Simulation summary

With PBEsol, Reuss's bound at 300 K, we obtain for BaAg2GeS4 (I-42m) a BR (300 K, PBEsol) of 47 GPa.
Calculations on KCu4Se4 (potassium copper selenide) (Cmmm) with PBEsol, Reuss's bound at 300 K yield a BR (300 K, PBEsol) of 17 GPa.
Calculations on ordered LiBr0.75Cl0.25 (I-42m) with PBEsol, Reuss's bound at 300 K yield a BR (300 K, PBEsol) of 19.9 GPa.
Calculations on NaRh2GaP (I4mm) with PBEsol, Reuss's bound at 300 K yield a BR (300 K, PBEsol) of 100 GPa.
With PBEsol, Reuss's bound at 300 K, we obtain for La2Pt3Ge5 (lanthanum platinum germanide) (Ibam) a BR (300 K, PBEsol) of 117.2 GPa.
With PBEsol, Reuss's bound at 300 K, we obtain for Tl3TaSe4 (thallium tantalum selenide) (I-43m) a BR (300 K, PBEsol) of 21.9 GPa.
With PBEsol, Reuss's bound at 300 K, we obtain for orthorhombic LaTaO4 a BR (300 K, PBEsol) of 114 GPa.